restructured amorphous Si₃N₄ with fluorine and NH, one impact of a neutral 15 eV Ar atom, normal incidence, impact parameter 1.77 Å to H (0.7 Å above the top) and 1.30 Å to N (at the top), slab at 0 K, depths below the host's highest atom, negative above it | r2SCAN molecular dynamics (remark: one trajectory, not a mean; a learned potential made the glass) | E_kin,slab(t = 55.3 fs) 5.43 eV | E_kin,slab(t = 76.3 fs) 5.76 eV | E_kin,slab(t = 118.3 fs) 5.22 eV | E_kin,slab(t = 137.8 fs) 4.66 eV | E_kin,slab(t = 157.3 fs) 4.39 eV | E_kin,slab(t = 196.3 fs) 4.31 eV
Si–Ge oxidation by H₂O₂(aq) in SiGe modeled as the Si(GeH₃)(OH)₂-GeH₃ cluster, multistep oxidation, 1 extra explicit water, 1 M etchant | ωB97M-V/SMD//B3LYP-D4 (remark: this method missed its lab check; ωB97M-V's barriers for Ge and SiGe are far above those from measured etch rates) | gas-phase electronic energy component of the Gibbs free energy of activation at 25 °C 54.5 kJ/mol | implicit-solvent correction to the activation free energy at 25 °C -4.5 kJ/mol | zero-point component ΔE_ZPE of the Gibbs activation energy at 25 °C 1.4 kJ/mol | finite-temperature enthalpy correction to the Gibbs free energy barrier (without ZPVE) at 25 °C -4.2 kJ/mol | entropic component of the activation free energy (−TΔS, 25 °C) 58.3 kJ/mol
BN (F-43m), boron-on-nitrogen antisite (B_{N}), total spin moment of 1 μB in the +1 charge state and 2 μB in the 0 charge state | r²SCAN (remark: the spin is unsure; such energies were too low in their lab check) | vertical emission energy for recombination of a conduction band electron with the defect in charge state +1 3.11 eV | vertical electron photoionization energy of the defect in charge state 0 4.83 eV | vertical photoluminescence energy for hole capture at charge 0 0.17 eV | vertical hole photoionization energy of the defect in charge state +1 1.88 eV
amorphous Ga-Zn oxide (Ga:Zn = 5:1), O atom (neighbours Ga at 1.80 Å (which has 4 O), Ga at 1.92 Å (6 O), Zn at 1.95 Å (4 O)), defect-free, quenched sample 7, 1 eV broadening, energy scale calibrated to ZnO's measured peak | LAK with a full core hole on r2SCAN geometries (remark: not checked against measurements; a learned potential made the glass) | oxygen K-edge photoabsorption cross section at peak 1 of 3 0.85 Mb | peak absorption cross section at the oxygen K edge (2nd peak out of 3) 1.04 Mb | σ_abs at the 3rd of 3 O K-edge peaks 0.35 Mb
3C-SiC (F-43m), substitutional cobalt impurity at the silicon site (Co_{Si}), spin magnetic moments of 1 and 2 μB in charge states 0 and -1, respectively, metastable in charge state -1 | HSE (remark: from an extrapolated curve; such barriers missed their lab check, and real ones can be far lower) | classical electron trapping barrier from configuration-coordinate potential energy curves, defect charge 0 before capture 0.18 eV | classical barrier for hole capture at charge state -1 (configuration-coordinate diagram) 1.06 eV
bixbyite Dy₂O₃, chromium interstitial (Crᵢ) | DD-RSH-CAM (remark: a lower state may be missing; a further charge may be stable; this method missed its lab check) | max. stable charge state q 4 e | lowest stable charge state q 0.00 e
homogeneous gas reaction in which NbI₅ and SiH₂Cl₂ swap ligands to yield NbHI₄ and SiHCl₂I | ωB97X-D3(BJ) | change in entropy from reactants to products at 298 K and 1 bar 15.8 J/(mol K) | ZPE contribution to the enthalpy of reaction 0.0 kJ/mol
SiO₂ on Si₀.₅Ge₀.₅(001) with the in-plane lattice parameter of the Si₀.₅Ge₀.₅ fixed to that of Si, Si dangling bond (backed by two Si and one Ge, a centre of the Pb family) near the interface, 0.9 Å into the Si0.5Ge0.5 from interface 1, total charge 0, reaction: Si• + HCl → Si-Cl + H | HSE (remark: one path at one site in one model; a route with other bond changes is lower; the released atom ends up bonded, not free; not checked against measurements) | transition-state energy relative to the isolated neutral dangling bond and gas-phase HCl 1.29 eV
short-circuited Rh/PbZr₀.₅Ti₀.₅O₃/Rh heterostructure (tetragonal P4mm film, all layers (001)-oriented), 16 cation planes thick, ending in (Zr,Ti)O2 below and PbO above, ordered alloy, fcc Rh strained to fit the film, single domain, polarized away from the top interface | r2SCAN+rVV10 (remark: the same calculation in HSE06 missed its lab check; the electrode is strained by up to 6.0%; an interface reacted) | electron barrier height for polarization directed away from the interface 1.18 eV | electron Schottky barrier height with polarization pointing toward the interface 0.78 eV | Φp (P pointing away from the interface) 1.62 eV | EF − EV at the interface that the polarisation points towards 2.03 eV
amorphous InGaZnO4 of low density (5.24 g/cm³), Ga atom (bonded to 4 O; 3.42 Å from the defect) at an O vacancy with one H 2.5 Å away (charge -1; as H on metal; the missing O was bonded to 1 In and 2 Zn; the metals nearest to the vacant site are Zn at 1.2 Å, In at 1.9 Å, Zn at 2.8 Å, Ga at 3.1 Å and Ga at 3.4 Å) | r²SCAN (remark: not checked against measurements; a learned potential made the glass; metals trap two of the electrons, and in HSE06 such forms are almost never as stable as charge +1; without the cell's charged background, about 0.2 eV higher per unit of positive charge; with the core hole its sign may differ) | initial-state Ga 1s core-level shift (CLS) from the mean Ga binding energy in the defect-free film -0.18 eV | change in the atom's initial-state Ga 1s binding energy on introducing the defect -0.10 eV
MgO (Fm-3m), Zr on Mg's site, charge +1, spin 1/2, about D4h symmetry, nucleus: O with 6 Mg at 2.07 to 2.11 Å, 4.71 Å from the atom with the most spin, mean of 8 alike | r2SCAN on HSE06 geometries (remark: in a test radical the isotropic part was over 25% off the all-electron value) | ¹⁷O Fermi contact term -1.33 MHz | anisotropic ¹⁷O hyperfine coupling constant b (A∥ = a + 2b) -0.23 MHz
N3≡Ga• dangling bond near the SiO₂/Al₀.₂₅Ga₀.₇₅N polar-face interfaces, 0.6 Å into the Al0.25Ga0.75N from interface 1, the metal face, (0001), of Al0.25Ga0.75N against SiO2, total charge 0, reaction: among the atoms of Ga• + H2O, a step that breaks Ga-O and O-H and forms Al-O, Ga-H, Ga-O and Ga-O | LC-ωPBE (remark: one path at one site in one model; an end point may not be fully relaxed; may include a change elsewhere in the stack; the reactants have a lower arrangement; not checked against measurements) | initial-state energy relative to the isolated neutral dangling bond and gas-phase H₂O -1.48 eV
bare monoclinic HfO2(001), ordered monolayer of the carboxylic acid C8H8O2 (R-COOH → RCOO* + H*, R = benzyl, H* on a surface anion), 2.53 molecules per nm², 2 per cell | r2SCAN+rVV10 on rev-vdW-DF2 geometries (remark: not checked against measurements; the surface may rebuild to a lower form; includes a rearrangement of the surface) | energy change per molecule on reaction of the gas with the uncoated surface (negative if energy is released) -3.46 eV
interstitial O near the interface of Al2O3 on GaN(0001), 2.9 Å into the amorphous Al2O3 from interface 2, the N face, (000-1), of GaN against Al2O3, bonded to 2 Al + 1 O at charge 0, bonded to 4 Al at charge -2 | HISS (remark: one site in one model; shallow levels aren't counted; its depth differs with its charge) | q(EF = E_VBM), GaN 0.00 e | q(EF = E_CBM), GaN -2 e
HF₂⁻ attack on a Si(OH)₂F-OSi(OH)₃ cluster representing SiO₂ with Si–O bond rupture in aqueous medium, 1 M etchant, 2 more waters treated explicitly, associative channel | LC-ωPBE-D3(BJ)/SMD//B3LYP-D4 (remark: this method missed its lab check; the change with temperature is unreliable) | log10 k (Eyring, per bond, k in s⁻¹, 80 °C, 1 M etchant) 6.2
interstitial O near the interface of SiO2 on the polar faces of 4H-SiC, 0.6 Å into the amorphous SiO2 from interface 2, the C face, (000-1), of 4H-SiC against SiO2, bonded to 1 C + 2 Si at charge +2, bonded to 2 Si at charge -2 | r²SCAN (remark: one site in one model; the same calculation in HSE06 missed its lab check) | effective correlation energy U_eff at charge state 0 3.65 eV | effective correlation energy U_eff at charge state -1 -0.15 eV
B-Ta₂O₅ (C2/c), substitutional selenium impurity at the oxygen site (Se_{O}), 8f Wyckoff site, 2 Ta neighbours at a mean 1.92 Å, elemental reservoirs | HSE (remark: not checked against measurements) | formation energy at the VBM for charge state +2 0.22 eV
bare AlN(10-10), surface N atom (bonded to H and 3 Al; level with the adsorbate-free surface's top heavy atom) beside the adsorbed product of the step N2H4 → NHNH2* + H* (N2H4 dissociates at a bond to H), coverage 1.08 per nm² | PBEsol ΔSCF on r2SCAN+rVV10 geometries (remark: its lab check passed, but had no case like this; the product may have lower forms) | N 1s binding energy (referenced to the vacuum level of the adsorbate-free surface, calibrated to one measured line) 402.43 eV | EB(N 1s) − EB(substrate N 1s) 1.07 eV
orthorhombic antipolar HfO₂ (space group No. 61, Pbca) containing lanthanum on 6.25% of its cation sites and charge-balancing oxygen vacancies on 1.56% of its O sites, coherent with the (111) plane of the polar phase at -2% biaxial strain, in its own most stable orientation, one SQS supercell (Hf₃₀La₂O₆₃) | r²SCAN (remark: not checked against measurements) | shortest pseudocubic lattice parameter 4.997 Å | bpc (apc ≤ bpc ≤ cpc) 5.067 Å | long-axis lattice parameter of the pseudocubic cell 5.228 Å
In₂O₃ (amorphous), In atom (bonded to 4 O; 2.94 Å from the defect) at interstitial H (charge +1; as a hydroxyl; nearest metals In at 2.4 Å, In at 2.7 Å, In at 2.8 Å, In at 2.9 Å and In at 3.7 Å) | r²SCAN (remark: such values missed their lab check, which had only other elements; a learned potential made the glass) | nuclear quadrupole interaction constant C_Q(¹¹⁵In) 224 MHz | asymmetry parameter of the nuclear quadrupole interaction 0.16
rutile-phase TiO₂ containing 2 Ga in place of Ti and 1 vacant O site per 8 formula units, (101) film strained to lattice-match SnO₂, minimum-energy configuration among those sampled, P1 space group | GGA-PBEsol (remark: not checked against measurements; for one orientation of the dopants; the film keeps a shear from its dopants' order) | imposed in-plane lattice strain via the basal cell edge (+ = tensile) 3.81 % | εin-plane imposed through lattice constant c (tensile strain positive) 8.21 %
amorphous multicomponent oxide with In, Ga and Zn cations in a mole ratio of 1:3:6, Zn atom (bonded to 4 O at 1.93 to 2.03 Å) (the lower in coupling of 2 such), sample 8, generated by quenching, no defect introduced | r²SCAN (remark: such values missed their lab check; a learned potential made the glass) | ⁶⁷Zn C_Q -19.1 MHz | asymmetry parameter of the nuclear quadrupole interaction 0.86
elementary step RuCl₂(CO)₃* → RuCl₂(CO)₂* + CO* over Ru(0001) in the presence of 7.9 preadsorbed NH species per nm², 1.02 nm² of surface per periodic cell | harmonic transition-state theory on optB88-vdW//rev-vdW-DF2 (remark: the same calculation in rev-vdW-DF2 missed its lab check on clean surfaces' barriers; the barrier may be too high, as the path starts above the reactants' lowest state; the layer rearranges into a higher form than its reference, and a lower one may exist; may be too fast, as any rise to the separated fragments isn't counted) | log10 of the reactive sticking probability at 300 °C, assuming no blocking by the layer 0.0
ZnF₂(110) + 1 ZnF₂ unit, reaction Zn* + 2 F* + SiBr4(g) → ZnFBr(g) + SiFBr3(g) at the added Zn atom (originally bonded to 5 F), simulation cell with a 1.65 nm² cross-section parallel to the surface | r2SCAN+rVV10 (remark: this method missed its lab check on which materials etch) | overall ΔE per removed atom 1.17 eV